{"compound": "the reaction MoCp2Cl2* + Si* → MoCp2Cl* + SiCl* on Mo(110)", "method": "rev-vdW-DF2", "remark": "this method missed its lab check; the barrier may be too low, as DFT didn't follow the whole path; the barrier may be far too high, as the path may not begin at the reactant's lowest pose", "E_act vs. separately adsorbed reactants [eV]": 1.34}
{"compound": "the reaction Ru(CH2CHCHCH2)(PhEt)* + O* → Ru(PhEt)* + CH2CHCHCH2O* on Ru(10-15)", "system": "PhEt: ethylbenzene", "method": "RPBE//rev-vdW-DF2", "remark": "only an estimate, as no saddle converged", "E_act vs. separately adsorbed reactants [eV]": 1.11}
{"compound": "conversion of adsorbed Rh(CH2CHCH2)3 and adsorbed oxygen into adsorbed Rh(CH2CHCH2)2 and adsorbed CH2CHCH2O on Rh(111)", "method": "rev-vdW-DF2", "remark": "this method missed its lab check; a lower path, on which other bonds change too, may exist; only an estimate, as no saddle converged", "E_act vs. separately adsorbed reactants [eV]": 0.19}
{"compound": "surface reaction Ta(CH3)4Cl* + H* → Ta(CH3)3Cl* + CH4* on the Al-terminated Al3Ta(110) surface", "method": "rev-vdW-DF2", "remark": "this method missed its lab check; a lower path, on which other bonds change too, may exist; a lower minimum lies just before the saddle", "E_act vs. separately adsorbed reactants [eV]": 0.61}
{"compound": "conversion of adsorbed CH3CH and adsorbed oxygen into adsorbed CH2CH and adsorbed OH on Cu(111)", "method": "rev-vdW-DF2", "remark": "this method missed its lab check", "E_act vs. separately adsorbed reactants [eV]": 0.62}
{"compound": "ligand-elimination step Ir(CH2CHCH2)* + H* → Ir* + CH3CHCH2* on Ir(111)", "method": "rev-vdW-DF2", "remark": "this method missed its lab check; the saddle is only one stage's, and another may be higher; DFT didn't follow the whole path", "E_act vs. separately adsorbed reactants [eV]": 1.58}
{"compound": "the reaction H2O* + O* → 2 OH* on Ni(111)", "method": "r²SCAN+rVV10//rev-vdW-DF2", "remark": "the same calculation in rev-vdW-DF2 missed its lab check; a lower minimum lies just before the saddle", "E_act vs. separately adsorbed reactants [eV]": 0.13}
{"compound": "the reaction Mo(OH)* + H* → Mo* + H2O* on Si-terminated tetragonal MoSi2(112)", "method": "r²SCAN+rVV10//rev-vdW-DF2", "remark": "the same calculation in rev-vdW-DF2 missed its lab check; the saddle is only one stage's, and another may be higher; DFT didn't follow the whole path", "E_act vs. separately adsorbed reactants [eV]": 1.81}
{"compound": "conversion of adsorbed CH2 and adsorbed oxygen into adsorbed CH and adsorbed OH on Co(0001)", "method": "optB88-vdW//rev-vdW-DF2", "remark": "the same calculation in rev-vdW-DF2 missed its lab check", "E_act vs. separately adsorbed reactants [eV]": 1.14}
{"compound": "the reaction NH3* + O* → NH2* + OH* on Mo/N-terminated β-Mo2N(001)", "method": "rev-vdW-DF2", "remark": "this method missed its lab check; the program warned about an electronic state; a lower minimum lies just before the saddle", "E_act vs. separately adsorbed reactants [eV]": 0.20}
{"compound": "reaction TiBr4* + H* → TiBr3* + HBr* on the N/Ti-terminated TiN(100) surface", "method": "r²SCAN+rVV10//rev-vdW-DF2", "remark": "the same calculation in rev-vdW-DF2 missed its lab check; freeing the products takes more than this barrier; only an estimate, as no saddle converged; a reactant or product has no intact minimum", "E_act vs. separately adsorbed reactants [eV]": 2.09}
{"compound": "TiI4* + AlI2* → AlI3* + TiI3* on Al3Ti(110) (Al termination)", "method": "r²SCAN+rVV10//rev-vdW-DF2", "remark": "the same calculation in rev-vdW-DF2 missed its lab check; may include the slab's own magnetism; close to its periodic image, so may depend on the cell's size; further bonds break past the saddle", "E_act vs. separately adsorbed reactants [eV]": 0.28}
{"compound": "reaction AlH3* + CoCl2* → AlH3Cl* + CoCl* on the Al/Co-terminated CoAl(110) surface", "method": "optB88-vdW//rev-vdW-DF2", "remark": "the same calculation in rev-vdW-DF2 missed its lab check; the program warned about an electronic state; only an estimate, as no saddle converged; the top lies below the separated reactants or products", "E_act vs. separately adsorbed reactants [eV]": -0.17}
{"compound": "the reaction NH3* + O* → NH2* + OH* on Co/Si-terminated CoSi(100)", "method": "rev-vdW-DF2", "remark": "this method missed its lab check; a lower minimum lies just before the saddle", "E_act vs. separately adsorbed reactants [eV]": 0.81}
{"compound": "the reaction SiI* + H* → HI* + Si* on Ru/Si-terminated CsCl-type RuSi(110)", "method": "r²SCAN+rVV10//rev-vdW-DF2", "remark": "the same calculation in rev-vdW-DF2 missed its lab check", "E_act vs. separately adsorbed reactants [eV]": 1.51}
{"compound": "Al(N(CH3)2)2 + ScCl3 → Al(N(CH3)2)2Cl + ScCl2 (all species adsorbed, Al3Sc(111), Al/Sc termination)", "method": "rev-vdW-DF2", "remark": "this method missed its lab check", "E_act vs. separately adsorbed reactants [eV]": 0.95}